{"compound": "trigonal hafnium zirconium sulfide (HfZr2S6)", "space_group": "P-3m1, no. 164", "system": "-3% equibiaxial strain in (0001)", "method": "DFT (PBEsol)", "lattice constant a [Å]": 4.545, "lattice constant c [Å]": 9.367, "density [g/cm³]": 5.482, "mean distance to the nearest neighbour [Å]": 2.565, "shortest distance from Zr to its first shell of neighbours [Å]": 2.572, "longest distance from Zr to its first shell of neighbours [Å]": 2.685}